Formula, Space group, Case, Functional, Remark, Defect formation energy [eV]
MoWSi4, C2/m, "neutral v_Mo center, 36-atom supercell, referenced to the pure elements", WC, doubtful: it includes the strain energy of another functional's geometry, 3.80
ScGa4Al3N8, Pm, "neutral Al vacancy (site 3 of 3), 32-atom cell, from the pure elements", LDA, doubtful: it includes the strain energy of another functional's geometry, 9.24
Zn3CdO4, Cm, "neutral v_O center (site 8 of 8), 32-atom supercell, referenced to the pure elements", r2SCAN, doubtful: it includes the strain energy of another functional's geometry, 3.77
In4NP2As, R3m, "neutral v_In center (next to 1 N), 32-atom supercell, referenced to the pure elements", PBEsol, doubtful: it includes the strain energy of another functional's geometry, 4.25
ZrHf3O8, Amm2, "neutral v_O center (site 1 of 6), 24-atom supercell, referenced to the pure elements", MACE-MPA-0 (machine-learned potential), -, 5.60
NaS, P31m, "neutral v_S center (site 2 of 2), sulfur-rich, 36 atoms/cell", PBE, -, 0.56
NbSiC2, R3m, "neutral Si-on-C antisite (next to 3 Nb and 1 Si), 28-atom cell, from the pure elements", PBEsol, -, 1.92
AlGa2P3, P3m1, "neutral v_P center (next to 3 Al and 1 Ga), 24-atom supercell, referenced to the pure elements", LDA, doubtful: it includes the strain energy of another functional's geometry, 4.19
Zr4CN3, R-3m, "neutral N_C center, 32-atom supercell, referenced to the pure elements", PBE, -, -1.56
Ca2Ge, I4/mmm, "neutral Ge_i center, 24-atom supercell at +1.5% equibiaxial strain parallel to (001), Ca-rich growth conditions", PBE, -, 2.06
α-SnO, P4/nmm, "neutral v_O center, tin-rich, 32 atoms/cell", PBE+D3(BJ), -, 1.15
Ga2AlSb3, Cm, "neutral Sb vacancy (next to 1 Al and 3 Ga), 30-atom cell, from the pure elements", PBEsol+D3, doubtful: it includes the strain energy of another functional's geometry, 3.15